Computed values

formula, space group, system, theory, remark, isotropic ⁹¹Zr hyperfine coupling a [MHz]
monoclinic ZrO2, -, "nearest-neighbor F_O–Nb_Zr pair, charge 0, spin 1, on the O site with 3 Zr at a mean 2.09 Å, about C1 symmetry, nucleus: Zr with 7 O at 2.06 to 2.27 Å, 3.38 Å from the atom with the most spin", DD-PBE0 on HSE06 geometries, hardly checked against measurements for such a metal; the isotropic part is numerically unsure by about 3 MHz; the isotropic part lacks core polarization, -4.01
HfZrO4, Pc, "nearest-neighbor Ga_Hf–V_O pair, polar orthorhombic phase, Hf and Zr in alternate (001) planes, charge 0, spin 1/2, on the O site with 2 Hf and 1 Zr at a mean 2.11 Å, about C1 symmetry, nucleus: Zr with 6 O at 2.01 to 2.19 Å, 3.98 Å from the atom with the most spin", r²SCAN on HSE06 geometries, this charge is never the stable one; the isotropic part is numerically unsure by about 3 MHz; the isotropic part lacks core polarization; in a test radical the isotropic part was over 25% off the all-electron value, -15.5